Formula & Space group & System & Method & d_max from Mn to its first coordination shell [Å] & Average strain perpendicular to the loading direction [%] \\
\hline
monoclinic Mn2CuAuSb2 & Cm & -0.5% [001] uniaxial strain & GGA-PBE & 3.267 & 0.195 \\
orthorhombic NiIrMnNb & Pmm2 & +0.5% [100] uniaxial strain & GGA-PBEsol & 2.747 & -0.114 \\